DFT results

crystal & space group & method & result \\
\hline
Ba$_{3}$SrPd & Pmn2$_{1}$, no. 31 & r2SCAN+rVV10 & elastic stiffness constant C$_{11}$ 27.4 GPa; elastic stiffness constant C$_{12}$ 7.6 GPa; elastic stiffness constant C$_{13}$ 7.0 GPa; elastic stiffness constant C$_{22}$ 24.6 GPa; elastic stiffness constant C$_{23}$ 5.3 GPa; elastic stiffness constant C$_{33}$ 28.9 GPa \\
Zr$_{3}$Cu$_{2}$Ga$_{4}$ & C2/m, no. 12 & r2SCAN meta-GGA & elastic stiffness constant C$_{46}$ 3.2 GPa \\